{"formula": "AgAu3O4", "sg": "P1, #1", "xc": "SOGGA", "remark": "doubtful: it includes the strain energy of another functional's geometry", "E − E(P-1 order, 46% unlike pairs) [meV atom⁻¹]": 3.132}